According to r2SCAN, GaZnNi$_4$ (space group Amm2) (element: H) has a mean binding energy of H in the voids of 0.34 eV per atom, a swelling on filling with H of 2.9 %, an energy above rivals once filled with H of -12 meV per atom, a size of the change of volume for each H atom added of 2.0 Å³ and a mean binding energy of the H that fills it of 0.34 eV.
At the r2SCAN level, ScMnSb2 (space group P-3m1) shows a volume of 23.8 Å³/atom.
At the r2SCAN level, CrF$_3$ (space group R$\bar{3}$c) shows a volume of 11.7 Å³/atom.
According to r2SCAN+U, Na3Cr5O8 (space group P2/m) has a density of 4.62 g/cm³ and an energy above competing phases of 110 meV/atom.
According to r2SCAN+rVV10, MnClF (space group Pmmn) has a volume of 18.6 Å³/atom.
According to r2SCAN, OsLaRa$_2$O$_6$ (space group Pc) has a computed band gap of 1.57 eV.
At the HSE06 level, HgMgCs$_2$F$_6$ (space group Fm$\bar{3}$m) shows a formation energy of -2.70 eV/atom.
According to PBE, U3B16 (space group Amm2) has a volume of 10.2 Å³/atom.
According to r2SCAN0, BeLiCl$_3$ (space group C2/m) has a computed least direct gap of 8.61 eV, a density of 1.84 g/cm³ and an energy above competing phases of 20 meV/atom.
According to r2SCAN, AlCuNb (space group Imma) has a volume of 14.5 Å³/atom.
At the PBE level, AlTi$_2$ScGe (space group P4/nmm) shows a density of 4.50 g/cm³, an energy above competing phases of 5 meV/atom, a cohesive energy of 4.96 eV/atom and a states at Fermi level of 0.94 per eV per atom.
According to r2SCAN, NbTlSe$_3$ (space group Cmc2$_1$) has a net magnetic moment of 0.00 μB/atom.
At the PBEsol level, Cu$_3$AgLu$_4$O$_{12}$ (space group Pm) shows a computed band gap of 0.84 eV.
According to PBEsol+DMFT at 600 K with no U on the anions, paramagnetic, RhGe$_3$O$_8$ (space group Cmmm) (double counting: following, kelvin: 600) has a paramagnet's gap by DMFT of 0.0 eV, a paramagnet's largest lasting local moment along one axis by DMFT of 0.4 μB and a largest instantaneous local moment along one axis by DMFT of 1.30 μB.
According to r2SCAN+rVV10, BiAuLiNa (space group Pmmn) has a volume of 23.4 Å³/atom.
According to r2SCAN+rVV10, CuMnP (space group Fddd) has a computed band gap of 0.49 eV.
According to r2SCAN+rVV10, NbCsTe$_3$ (space group Pnna) has a net magnetic moment of 0.00 μB/atom.
At the r2SCAN+U+rVV10 level, FeGaCl3 (space group P-1) shows a density of 3.39 g/cm³.
According to r2SCAN, Sn$_2$GaLi (space group C222$_1$) (non-spin-polarized) has a density of 5.07 g/cm³ and a cohesive energy of 2.89 eV/atom.
According to PBE disordered spins, mean field, Zr3Mn2Si3 (space group Cmcm) (transition: Néel) has a mean-field Néel temperature from disordered spins of 287 K.
According to r2SCAN, VF$_3$ (space group Im$\bar{3}$) has a formation energy of -3.27 eV/atom. In the lab, VF3 (R-3c) shows a formation enthalpy of -3.46 eV/atom (298 K).
At the PBE level, MoCsF$_4$ (space group Pmna) shows a density of 4.33 g/cm³, an energy above competing phases of 88 meV/atom and a cohesive energy of 4.40 eV/atom.
According to r2SCAN+rVV10, RbSiF$_5$ (space group I4/mmm) has a volume of 14.5 Å³/atom.
At the r2SCAN level, RhBiTe (space group P2$_1$3) shows a density of 10.30 g/cm³, an energy above competing phases of -75 meV/atom and a cohesive energy of 3.75 eV/atom. When RhBiTe (pyrite type) is measured, the density is 10.61 g/cm³ (298 K, X-ray density).